| crystal | space group | system | method | result |
|---|---|---|---|---|
| phenacite-type trigermanium tetranitride | - | (0001) surface plane, 4.6 Å thick film | DFT (PBEsol) | surface energy 2.2 J/m2 |
| CoPtNiAl₃ | C2/m, No. 12 | (110) surface plane, 9.7 Å thick film | DFT (PBE) | work function 4.5 eV |
| AgCrSTe | Cm | - | DFT-LDA | volume 20 Å³/atom |
| HfTi2VO8 | Cm | - | PET-OMat-S+D3(BJ) (machine-learned potential) | transverse speed of sound in a polycrystal 3.296 km/s; elastic Debye temperature 472.8 K |